According to vdW-DF2, Cr1 Mo3 Ru2 (R3̄m) (+2.4% biaxial strain in the (11-20) plane, other dimensions held) has an energy relative to the unstrained cell of 25.51 meV/atom and a mean in-plane stress, positive in tension of 9.954 GPa.

At the DFT-PBEsol level, Ag2 Pb2 S3 (C2/m) (remark: doubtful: the gap is so narrow that the bands may be inverted) shows a hole mass (harmonic mean over directions) of 0.438 m_e.